amorphous Sr50Si30Al20 oxide by a learned potential -> density 3.638 g/cm³, number density 65.71 atoms/nm³, mean coordination of the cations 5.444
non-crystalline 64.2SnO2-16.7Ga2O3-6.8In2O3-12.3ZnO (mol%) by r2SCAN with HSE06's shift (remark: a learned potential made the glass) -> theoretical Tauc gap 2.38 eV, refractive index at 633 nm 2.035
amorphous Si53Ca47 oxynitride with 16% N by r2SCAN+rVV10 (remark: a learned potential made the glass) -> density 2.883 g/cm³, Young's modulus 92.4 GPa, mean coordination of the cations 4.98, mean bond length 2.080 Å, formation energy -2.89 eV/atom
amorphous Si90Zr10 oxynitride with 42% N by r2SCAN with HSE06's shift (remark: a learned potential made the glass) -> theoretical Tauc gap 4.00 eV, refractive index at 633 nm 1.798